DFT results

Compound  Space group  Functional  Volume [Å^3/atom]
Sc₃ZnN  Cmcm, No. 63  GGA-PBEsol  16.5